First-principles data

According to r2SCAN+rVV10, the reaction Si-O + H2O → Si-OH + H-O of one molecule with one Si-O bond in amorphous Al2SiO5 network (attack on Si with 4 O ligands, at one bond of length 1.61 Å selected for a low TS, leaving O attached to 1 Si and 1 Al at 122° relative to the bond) (remark: this method missed its lab check on reaction energies; a learned potential made the glass; other bonds change too; the search is unsure in glasses with a metal; the attacked bond doesn't fully break) has a ΔG of reaction at 25 °C, 1 bar per gas of 0.03 eV, a ΔG of reaction at 400 °C, 1 bar per gas of 0.67 eV and a ΔG of reaction at 900 °C, 1 bar per gas of 1.48 eV. At the r2SCAN level, a V_Si center in 4H-SiC (Si k-site, spin moment 3 μB at q = -1, 2 μB at q = -2, not the ground-state structure at q = -1 but a metastable one) (remark: this method missed its lab check) shows a (2−/−) defect level above the top of the valence band of 2.00 eV and a (2−/−) defect level below the bottom of the conduction band of 0.60 eV. According to HSE06 on r2SCAN geometries, an O atom (bonded to 3 In at 2.05 to 2.11 Å) in low-density amorphous InGaZnO4 (5.53 g/cm³) (melt-quench model no. 3, without defects) (remark: such values missed their lab check; a learned potential made the glass) has a C_Q (e²qQ/h) of ¹⁷O of 5.38 MHz. At the r2SCAN on HSE06 geometries level, an O_i center in monoclinic ZrO2 (charge +1, spin 1/2, about C1 symmetry, nucleus: Zr with 7 O at 2.07 to 2.27 Å, 3.25 Å from the atom with the most spin) (remark: this charge is never the stable one; the isotropic part is numerically unsure by about 3 MHz; the isotropic part lacks core polarization; in a test radical the isotropic part was over 25% off the all-electron value) shows an isotropic ⁹¹Zr HFCC of 3.10 MHz.